Within DFT (r2SCAN), Cl on O's site in alpha-Al2O3 in R-3c (charge +1, atom: O with 4 Al at 1.77 to 2.05 Å, 3.9 Å from the defect) is found to have a Bader charge of O (ground state) of -1.67 e and a change in the Bader charge of O (from the perfect crystal) of 0.00 e.

wurtzite ZnO containing 16.7 at.% magnesium relative to total cations ((0001) film, +3% biaxial strain, Zn40Mg8O48 SQS cell, homogeneous polarization switching via the h-BN-like structure) was studied in DFT (r2SCAN) (remark: not checked against measurements), where its switching barrier equals 89.5 meV per formula unit and its energy of the reversed state relative to the start, with the dopants left in place equals -0.1 meV per formula unit.